First-principles data

According to r2SCAN, tetragonal CaMgAu₂ (#123) (+3.6% [100]/[001] shear strain) has a lowest optical phonon at the zone centre (negative if imaginary) of 58.79 cm⁻¹.
According to SevenNet-l3i5 (machine-learned potential), Nb4SiC2Sb (P-6m2) (remark: without LO-TO splitting) has a highest zone-center phonon frequency of 540 cm-1.
According to HSE06, triclinic Ag₂HgBr₂I₂ (#1) has a calculated smallest direct gap of 2.360 eV.
According to PET-OMAD-S (machine-learned potential), MgTiRhAl (F-43m) has a shear modulus (Hill average) of 53.41 GPa, a Young's modulus (Hill average) of 141.1 GPa, an elastic constant C11 of 166.9 GPa, an elastic constant C12 of 113.4 GPa, an elastic constant C44 of 84.56 GPa and a Poisson's ratio (Hill average) of 0.321.
According to OFR2, tetragonal LaPtAs (#109) (-1.5% equibiaxial strain in (110)) has a density of states within about 0.2 eV of the Fermi level of 0.450 states/eV per atom, an energy relative to the unstrained cell of 6.530 meV/atom and a mean in-plane stress, positive in tension of -3.093 GPa.
According to HSE06+D3(BJ), monoclinic As₃PSe₆ (#6) has a calculated smallest direct gap of 0.433 eV and a hole mass (harmonic mean over directions) of 0.191 m_e.
At the HSE06 level, trigonal Mg₂ZrN₂ (#164) (uniaxial [0001] strain of -2%) shows a volume of 13.4 Å³/atom.
According to PET-OMat-S (machine-learned potential), LaNi3Cu2 (P6/mmm) (+2.4% biaxial strain in the (0001) plane) (remark: without LO-TO splitting) has a highest zone-center phonon frequency of 284 cm-1.